Crystal, Method, Remark, Result
the gas-phase reaction Ir(C2H4)2Cp → Ir(C2H4)2 + Cp, PBE0-D3(BJ), not checked against measurements, "heat of reaction, ΔH, at 298 K 353.3 kJ mol⁻¹; ΔrS(298 K, 1 bar) 196 J/(mol K)"
the gas-phase ligand exchange Ga(CH3)3 + AlH(CH3)2 → GaH(CH3)2 + Al(CH3)3, CCSD(T)//ωB97X-D3(BJ), not checked against measurements, reaction enthalpy ΔHr (298 K) -7.4 kJ mol⁻¹